First-principles data

Calculations on a vacancy of In in zinc-blende InP [F-43m] (charge -1, spin 1, about C2v symmetry) with r2SCAN on HSE06 geometries (remark: such values missed their lab check; a lower, rearranged state exists; the ground state is unsure; not corrected for spin contamination; values under 150 MHz may be the supercell's) yield an axial ZFS D_SS from the spin-spin interaction alone of -933 MHz and a magnitude of the zero-field splitting parameter E (spin-spin contribution only) of 144 MHz.

Calculations on a Si monovacancy in 4H-SiC (4H structure, spin-1 center with net charge -2, k site of the Si sublattice, roughly Cs symmetry) with PBEsol on HSE06 geometries (remark: such values missed their lab check; not fully relaxed; not corrected for spin contamination; values under 150 MHz may be the supercell's) yield an axial ZFS D_SS from the spin-spin interaction alone of 1620 MHz and a magnitude of the zero-field splitting parameter E (spin-spin contribution only) of 117 MHz.

Calculations on substitutional N on the O site in wurtzite ZnO (q = +1, S = 1, approximate C1 symmetry) with HSE06 (remark: such values missed their lab check; this charge is never the stable one; not corrected for spin contamination) yield an axial ZFS D_SS from the spin-spin interaction alone of 32346 MHz and a magnitude of the zero-field splitting parameter E (spin-spin contribution only) of 385 MHz.

Calculations on a substitutional Cl dopant in cubic diamond (C) (charge +1, spin 1, about C2v symmetry) with PBEsol on HSE06 geometries (remark: such values missed their lab check; not corrected for spin contamination) yield an axial ZFS D_SS from the spin-spin interaction alone of 3315 MHz and a magnitude of the zero-field splitting parameter E (spin-spin contribution only) of 821 MHz.

Calculations on substitutional Ge on the Si site paired with substitutional N on the O site in alpha-quartz SiO2 (q = +1, S = 1, approximate C1 symmetry) with PBEsol on HSE06 geometries (remark: such values missed their lab check; not corrected for spin contamination) yield an axial ZFS D_SS from the spin-spin interaction alone of 39971 MHz and a magnitude of the zero-field splitting parameter E (spin-spin contribution only) of 239 MHz.

Calculations on the vacancy paired with a F interstitial defect in Si-I (net charge -1, S = 1 spin state, roughly trigonal (C_3v)) with HSE06 (remark: such values missed their lab check; not corrected for spin contamination) yield an axial ZFS D_SS from the spin-spin interaction alone of 764 MHz and a magnitude of the zero-field splitting parameter E (spin-spin contribution only) of 0.00 MHz.

With HSE06, we obtain for an Al-on-N antisite in wurtzite AlN (+1 charge state, S = 3/2, near-C3v symmetry) (remark: such values missed their lab check; not corrected for spin contamination; values under 150 MHz may be the supercell's) an axial ZFS D_SS from the spin-spin interaction alone of -126 MHz and a magnitude of the zero-field splitting parameter E (spin-spin contribution only) of 0.00 MHz.

With DD-PBE0 on HSE06 geometries, we obtain for a Ti monovacancy in rutile TiO2 [P4_2/mnm] (q = 0, S = 1, approximate C1 symmetry) (remark: such values missed their lab check; the state is in doubt; not corrected for spin contamination) an axial ZFS D_SS from the spin-spin interaction alone of 52784 MHz and a magnitude of the zero-field splitting parameter E (spin-spin contribution only) of 438 MHz.

Calculations on substitutional C on the O site in α-Al2O3 [R-3c] (q = 0, S = 1, approximate C2 symmetry) with PBEsol on HSE06 geometries (remark: such values missed their lab check; not corrected for spin contamination; values under 150 MHz may be the supercell's) yield an axial ZFS D_SS from the spin-spin interaction alone of 18345 MHz and a magnitude of the zero-field splitting parameter E (spin-spin contribution only) of 115 MHz.